Computed values

DFT-r2SCAN run on Sr2ZnReO6 [I4/m], at 300 K finished: lattice thermal conductivity = 2.0 W/(m K), isotopically pure lattice thermal conductivity = 2.0 W/(m K), lattice thermal conductivity in 100 nm grains = 1.9 W/(m K), lattice thermal diffusivity = 0.72 mm²/s, isochoric heat capacity = 2.78 MJ/(m³ K), heat capacity weighted anharmonic linewidth percent of frequency = 6.1
DFT-r2SCAN run on HfRuTe [F4̄3m, No. 216], calculated at 600 K finished: lattice thermal conductivity = 8.4 W/(m K), isotopically pure lattice thermal conductivity = 8.6 W/(m K), lattice thermal conductivity in 100 nm grains = 6.1 W/(m K), lattice thermal diffusivity = 4.2 mm²/s, isochoric heat capacity = 2.00 MJ/(m³ K), heat capacity weighted anharmonic linewidth percent of frequency = 1.0
DFT-r2SCAN run on LaMnSbO [P4/nmm, No. 129], calculated at 300 K finished: lattice thermal conductivity (a) = 7.7 W/(m K), lattice thermal conductivity (b) = 7.7 W/(m K), lattice thermal conductivity (c) = 3.6 W/(m K)
r2SCAN+rVV10 run on Sr2ZnBiAs [Cmc21], at 600 K finished: lattice thermal conductivity (a) = 1.1 W/(m K), lattice thermal conductivity (b) = 0.53 W/(m K), lattice thermal conductivity (c) = 0.61 W/(m K)
DFT-r2SCAN run on Nd₂O₂Se [P3̄m1, No. 164], calculated at 600 K finished: lattice thermal conductivity = 6.2 W/(m K), isotopically pure lattice thermal conductivity = 6.3 W/(m K), lattice thermal conductivity in 100 nm grains = 4.6 W/(m K), lattice thermal diffusivity = 3.0 mm²/s, isochoric heat capacity = 2.05 MJ/(m³ K), heat capacity weighted anharmonic linewidth percent of frequency = 3.0
r2SCAN+rVV10 run on BaSrMgP2 [Cmc21], at 600 K finished: lattice thermal conductivity = 1.6 W/(m K), isotopically pure lattice thermal conductivity = 1.6 W/(m K), lattice thermal conductivity in 100 nm grains = 1.3 W/(m K), lattice thermal diffusivity = 1.1 mm²/s, isochoric heat capacity = 1.44 MJ/(m³ K), heat capacity weighted anharmonic linewidth percent of frequency = 3.4
DFT-r2SCAN run on Gd2MoO6 [I41/acd], at 600 K finished: lattice thermal conductivity (a) = 2.1 W/(m K), lattice thermal conductivity (b) = 2.1 W/(m K), lattice thermal conductivity (c) = 1.2 W/(m K)
DFT-r2SCAN run on RhTaO₄ [I4₁md, No. 109], calculated at 300 K finished: lattice thermal conductivity = 15 W/(m K), isotopically pure lattice thermal conductivity = 16 W/(m K), lattice thermal conductivity in 100 nm grains = 8.2 W/(m K), lattice thermal diffusivity = 5.7 mm²/s, isochoric heat capacity = 2.71 MJ/(m³ K), heat capacity weighted anharmonic linewidth percent of frequency = 1.0
DFT-r2SCAN run on SrSnSiO₅ [C2/c, No. 15], calculated at 300 K finished: lattice thermal conductivity (a) = 3.1 W/(m K), lattice thermal conductivity (b) = 2.7 W/(m K), lattice thermal conductivity (c) = 2.3 W/(m K)
r2SCAN+rVV10 run on Sr₃InP₃ [Pnma, No. 62], calculated at 600 K finished: lattice thermal conductivity (a) = 0.76 W/(m K), lattice thermal conductivity (b) = 1.6 W/(m K), lattice thermal conductivity (c) = 0.94 W/(m K)
DFT-r2SCAN run on Cu₄NiSi₂S₇ [P1, No. 1], calculated at 600 K finished: lattice thermal conductivity = 2.4 W/(m K), isotopically pure lattice thermal conductivity = 2.4 W/(m K), lattice thermal conductivity in 100 nm grains = 1.4 W/(m K), lattice thermal diffusivity = 1.1 mm²/s, isochoric heat capacity = 2.30 MJ/(m³ K), heat capacity weighted anharmonic linewidth percent of frequency = 6.0
DFT-r2SCAN run on hexagonal Gd₂O₃, calculated at 300 K finished: lattice thermal conductivity (a) = 5.1 W/(m K), lattice thermal conductivity (b) = 5.1 W/(m K), lattice thermal conductivity (c) = 4.8 W/(m K) [experimental value: Gd2O3 (Ia-3): thermal conductivity 0.1 W/(cm K)]
DFT-r2SCAN run on Ca2MnAs2 [Cmc21], at 300 K finished: lattice thermal conductivity (a) = 3.8 W/(m K), lattice thermal conductivity (b) = 2.3 W/(m K), lattice thermal conductivity (c) = 3.0 W/(m K)
r2SCAN+rVV10 run on SrSnSe₃ [Pnma, No. 62], calculated at 600 K finished: lattice thermal conductivity (a) = 0.75 W/(m K), lattice thermal conductivity (b) = 1.4 W/(m K), lattice thermal conductivity (c) = 0.65 W/(m K)
DFT-r2SCAN run on LiHoO₂ [P2₁/c, No. 14], calculated at 600 K finished: lattice thermal conductivity (a) = 3.5 W/(m K), lattice thermal conductivity (b) = 3.3 W/(m K), lattice thermal conductivity (c) = 3.0 W/(m K)
DFT-r2SCAN run on Sr₃Ag₂Fe₂O₅Se₂ [I4/mmm, No. 139], calculated at 300 K finished: lattice thermal conductivity = 1.6 W/(m K), isotopically pure lattice thermal conductivity = 1.6 W/(m K), lattice thermal conductivity in 100 nm grains = 1.5 W/(m K), lattice thermal diffusivity = 0.69 mm²/s, isochoric heat capacity = 2.28 MJ/(m³ K), heat capacity weighted anharmonic linewidth percent of frequency = 7.4